Calculated properties

We ran LDA on ScNaTe2 (space group P-3m1) (remark: without LO-TO splitting) and found that its top optical phonon is 261 cm⁻¹.
When Y3LiAl2 (space group P4/mmm) (on the lattice of Sc3LiAl2) is calculated with PBEsol (remark: without LO-TO splitting), the top optical phonon is 390 cm⁻¹.
We ran MACE-MPA-0 (machine-learned potential) on CaB2SiO6 (space group R-3) (remark: without LO-TO splitting) and found that its top optical phonon is 1206 cm⁻¹.
We ran GFN1-xTB (tight binding) on c-TiS2 (remark: without LO-TO splitting) and found that its top optical phonon is 334 cm⁻¹.